formula	symmetry	theory	remark	heat of formation [eV/atom]
ZnSnBaSb2	Cmc21, No. 36	HSE06	doubtful: it includes the strain energy of another functional's geometry	-0.5
Y2S2Se	Immm, No. 71	HSE06	-	-2.3
Co2TiSc	P4/mmm, No. 123	PBEsol	-	-0.4
Sm2CN2O2	P-3m1, No. 164	r2SCAN	doubtful: it includes the strain energy of another functional's geometry	-2.2
Bi2HgSn2	P-1, No. 2	PET-OMAD-S (machine-learned potential)	doubtful: it relaxed to a cell whose proportions differ from the given one's by over 8%	0.0
CdMg4ZnTe6	Cm	r2SCAN	-	-0.9
MoW4Ta5	P4/mmm, No. 123	PET-OMAD-S (machine-learned potential)	-	-0.1
AlZnMg3	C2/m, No. 12	HSE06	doubtful: it includes the strain energy of another functional's geometry	0.0
SnPb4GeBr12	C2/m, No. 12	r²SCAN+rVV10+SOC	doubtful: it includes the strain energy of another functional's geometry	-1.0
FePt2Pd2Ni3	P2/m	r²SCAN+rVV10	-	-0.1
Ni2Co2TaZr7	Cmm2, No. 35	MACE-MPA-0 (machine-learned potential)	-	-0.3
Ca2Sr2Si3GeN4	Pm, No. 6	LDA	doubtful: it includes the strain energy of another functional's geometry	-1.0